Calculated properties

Q: What does PBEsol on r2SCAN geometries give for solute Pt atoms in cubic AlRu (space group Pm$\bar{3}$m, no. 221) (Δμ$_i$ ≤ 0 and vacancy E$_f$ ≥ 0 as the only bounds on the rich limits, no limits from other compounds) (remark: the same calculation in r2SCAN missed its lab check)?
A: The equilibrium activation energy for diffusion by the Ru vacancy mechanism, relative to its most stable site (Ru-rich limit) is 4.18 eV and the activation energy for Ru-vacancy-mediated diffusion at equilibrium under Al-rich conditions, referenced to the most stable site is 2.92 eV.